Within PET-OMAD-S (machine-learned potential), Sc$_2$AgAuAl$_2$ in No. 143 is found to have an elastic Debye temperature θ$_D$ of 304.9 K.
Within HSE06, Hf9Zr3N5F in Cm (middle pair) (remark: doubtful: it includes the strain energy of another functional's geometry) is found to have a pair binding energy (negative = bound) of -0.025 eV.
Within rSCAN, Sr$_3$In$_3$SnGe$_2$H$_3$ in No. 146 (remark: doubtful: it includes the strain energy of another functional's geometry) is found to have a formation energy per atom of -0.49 eV per atom.
clinopyroxene NaFeGe$_2$O$_6$ was studied in HSE06 (remark: not the ground state), where its magnetic moment per atom equals 0.50 μ_B/atom.